Calculated properties

Formula; Theory; Result
rhombohedral Al4C3; r2SCAN with the gap of HSE06, with independent particles; "film's extinction coefficient k at 248 nm 0.72; film's refractive index n at 248 nm 3.82"
phenacite-type Ge3N4; r2SCAN+rVV10; "largest acousto-optic figure of merit for longitudinal sound 3.76 10⁻¹⁵ s³/kg; largest Brillouin figure n⁷p²/ρv 62.0 10⁻⁹ m² s/kg; change of the mean refractive index with pressure -4.10 10⁻³ per GPa; largest stress-optic coefficient 7.43 per TPa"